Computed values

We ran PBEsol ΔSCF on r²SCAN+rVV10 geometries on a C atom (bonded to 3 H and O) of intact adsorbed SiMe3(OMe) on bare Mo(110) surface (θ = 0.89 nm⁻²) (remark: its lab check passed, but had no case like this) and found that its C 1s binding energy (referenced to the Fermi level, calibrated to one measured line) is 286.40 eV.
We ran scalar-relativistic CCSD(T) on a single gas-phase pair of neutral Co and Te atoms (lowest electronic state found, relative to the separated-atom limit) (remark: not checked against measurements) and found that its E_int at R = 0.3 Å is 8729.5 eV, its E_int at R = 0.9 Å is 255.8 eV, its E_int at R = 1 Å is 160.7 eV, its E_int at R = 1.1 Å is 99.93 eV, its E_int at R = 1.2 Å is 63.11 eV and its E_int at R = 1.3 Å is 40.47 eV.
We ran B2GP-PLYP-D3(BJ)//ωB97X-D3(BJ) on F atom elimination from OsF₄ upon gas-phase electron capture to leave the OsF₃⁻ anion (remark: not checked against measurements; a ground state's spin is unsure) and found that its minimum energy thermochemically required for the reaction at 0 K is 1.62 eV.
When the aqueous cleavage of the Si-Sb bond of SiH2(OH)-SbH2 (a cluster model of antimony-doped silicon) by F⁻ (3 additional explicit water molecules, 1 M etchant, associative mechanism) is calculated with LC-ωPBE-D3(BJ)/SMD//B3LYP-D4 (remark: this method missed its lab check), the largest free energy barrier at 25 °C measured from the reactants or any preceding minimum is 47.4 kJ mol⁻¹ and the base-10 logarithm of the per-bond Eyring rate in s⁻¹ at 25 °C and an etchant concentration of 1 mol L⁻¹ is 4.5.
When Br atom loss from gaseous CHF₂Br to form CHF₂ is calculated with ωB97M-V//ωB97X-D3(BJ) (remark: not checked against measurements), the energy required to break the bond at T = 0 K is 2.92 eV.
We ran RPBE//rev-vdW-DF2 on SiF₂/CoSi₂(111) (Si-terminated) (remark: the same calculation in rev-vdW-DF2 missed its lab check on binding energies) and found that its ΔG_ads (harmonic approximation, 200 °C, 10 Pa) is -0.29 eV, its ΔG_ads (harmonic approximation, 300 °C, 10 Pa) is -0.04 eV and its ΔG_ads (harmonic approximation, 400 °C, 10 Pa) is 0.21 eV.
When rocksalt-structured Al₀.₇₅Sc₀.₂₅N with substitutional In at a cation fraction of 2.08% (fully relaxed, single Al₃₅Sc₁₂InN₄₈ SQS) is calculated with r²SCAN+rVV10, the effective coordination number around N is 5.8 and the mean N bond length is 2.081 Å.
We ran HSEsol on V(O)-B(Si) in zircon-type HfSiO₄ (global-minimum configuration found for each charge state) (remark: not checked against measurements) and found that its relaxation volume ΔV_rel of the +1 charge state, Fermi energy at the valence band edge is -4.8 Å^3, its relaxation volume ΔV_rel of the +1 charge state, Fermi energy at the conduction band edge is -1.2 Å^3, its strain derivative of the defect formation energy, dE_f/dε, for biaxial tension in the (001) plane, q = +1, E_F at the VBM is 42 meV/%, its strain sensitivity of the defect formation energy under [100] uniaxial tensile stress, signed minimum over orientations (q = +1, Fermi level at VBM) is -36 meV/% and its maximum strain derivative of the defect formation energy over orientations, uniaxial tension along [100], charge state +1, Fermi level at the VBM is 75 meV/%.
When a Ga atom (bonded to 4 O; 3.67 Å from the defect) (the lower in coupling of 2 such) at an O vacancy holding one H (charge +1; as H on metal; the missing O was bonded to 2 In, 1 Ga and 1 Zn; nearest metals Ga at 2.0 Å, In at 2.0 Å, In at 2.5 Å, Zn at 2.8 Å and Zn at 3.5 Å) in low-density non-crystalline InGaZnO₄ (mass density 4.75 g/cm³) is calculated with HSE06 on r²SCAN geometries (remark: such values missed their lab check; a learned potential made the glass), the ⁷¹Ga NMR quadrupolar coupling parameter C_Q is -21.2 MHz.
When rock salt Al0.67Sc0.33N with Ge on 6.25% of the cation sites and compensating vacancies on 2.08% of the cation sites (stress-free, one quasi-random Al28Sc16Ge3N48 cell) is calculated with PBEsol (remark: not checked against measurements), the cell length a is 4.220 Å.
We ran PBEsol on r²SCAN geometries on the model's 2 Hf atoms bonded to five O in the monoclinic HfO2(001) in a stack of monoclinic HfO2(001) between TaN(001) electrodes (remark: atoms' shifts narrowly missed their lab check; one small model of the interface; the stack has a lower, rebuilt form; the shift's zero is unsure by a few tenths of an eV; the frozen core made Hf's shifts 21% too large in test molecules) and found that its mean ΔE_B(Hf 4f) (initial state, relative to mean E_B at 3–5.5 Å from the metal in monoclinic HfO₂(001)) is -0.35 eV, its lowest initial-state Hf 4f XPS chemical shift, referenced to the average peak position in monoclinic HfO₂(001) between 3 and 5.5 Å from the metal is -0.42 eV and its highest Hf 4f binding-energy shift in the initial-state approximation, referenced to the average 3–5.5 Å from the metal in monoclinic HfO₂(001) is -0.27 eV.
We ran r2SCAN on S substituting for Cu at the coincidence interface of Al-terminated θ-CuAl2(001) with TiN(001) (interfacial solute density of one atom per 0.72 nm², 1:4 surface cells in coincidence at 0°, TiN side strained by 0.3% and 0.3%) (remark: this method missed its lab check; an idealized interface, with no sites tried inside the TiN) and found that its effect of solute on work of separation, per solute atom, Rice-Wang (positive = cohesion-enhancing, negative = embrittling), TiN-side fracture surface carrying the solute is -0.27 eV and its solute-induced change in the work of separation per unit area, with the solute left on the TiN fracture surface is -0.06 J/m².